With harmonic transition-state theory on rev-vdW-DF2, we obtain for bond scission in adsorbed NHNH to give 2 NH* on Pt(111) (remark: this method missed its lab check on barriers) a log10 of the rate constant of the forward reaction in s⁻¹ at 200 °C of -1.1, a log10 of the rate constant of the forward reaction in s⁻¹ at 300 °C of 1.4, a log10 of the rate constant of the forward reaction in s⁻¹ at 400 °C of 3.2, a log10 of the site-normalized backward rate constant in s⁻¹ at unit coverages, 300 °C of -9.3 and a log10 of the reactive sticking coefficient at 300 °C of -2.5.
With r2SCAN meta-GGA, we obtain for an O atom (bonded to 1 In and 3 Ga at 1.87 to 2.31 Å) in amorphous indium-gallium oxide (1:2 In:Ga) (defect-free, quenched sample 3) (remark: such values missed their lab check; a learned potential made the glass) a ¹⁷O QCC (C_Q) of -3.18 MHz and a η_Q of 0.35.
Calculations on a surface Mg atom (bonded to 5 O; 2.2 Å below the adsorbate-free surface's top heavy atom) beside intact adsorbed SiHCl3 on bare MgO(100) (coverage 0.71 per nm²) with r2SCAN on r2SCAN+rVV10 geometries (remark: a bond of the surface opens) yield a Q_Bader of Mg (ground state) of 1.66 e and a QTAIM charge of Mg in the presence of the core hole, including the hole's charge of 2.26 e.
With r2SCAN meta-GGA, we obtain for a Si-for-Y substitution neighboring the O vacancy in C-type Y₂O₃ (charge -1, on the Y site with 6 O at 2.25 to 2.33 Å, atom: O with 1 Si at 1.73 Å and 3 Y at 2.38 to 2.42 Å, 1.7 Å from the defect) a QTAIM atomic charge of O in the ground state of -1.59 e and a shift in the QTAIM atomic charge of O from its value in the defect-free crystal of -0.12 e.
With HSE06 (relaxed in HSE06), we obtain for oxygen vacancy (V_O) in amorphous indium magnesium zinc oxide with In:Mg:Zn = 3:1:2 (Fermi level at the conduction band minimum, against ½O2) (remark: a learned potential made the glass; not checked against measurements) a σ(E_f) over sites, q = +2 of 0.73 eV.
With r2SCAN+rVV10 on rescaled rev-vdW-DF2 geometries, we obtain for substitutional Sc on the Si site 4.5 Å below the Mo/Si-terminated (110) surface of tetragonal MoSi₂ (remark: the same calculation in rev-vdW-DF2 missed its lab check on pure metals) a substitutional energy of Sc at the Si site (μ_Sc and μ_Si from the pure solids) of 1.23 eV.
Calculations on an Al-for-Sn substitution neighboring an Al-for-Sn substitution in tetragonal rutile SnO₂ (charge -1, spin 1/2, about Cs symmetry, nucleus: Sn with 6 O at 2.05 to 2.11 Å, 3.55 Å from the atom with the most spin) with HSE06 hybrid DFT (remark: the isotropic part lacks core polarization) yield a Fermi contact term of the ¹¹⁹Sn hyperfine interaction of 12.8 MHz and an A_dip(¹¹⁹Sn) (A∥ = A_iso + 2A_dip) of -0.54 MHz.
With r2SCAN molecular dynamics, we obtain for one impact of a neutral 15 eV Ar atom on free monolayer of h-BN (incident along the normal, aimed at a point 0.1 Å from the middle of the widest gap between the top atoms, on a line that passes 1.35 Å from N at the top and 1.38 Å from B at the top, slab at 0 K, depths below the host's highest atom, negative above it) (remark: one trajectory, not a mean) an E_k(slab) after 129.5 fs of 7.09 eV.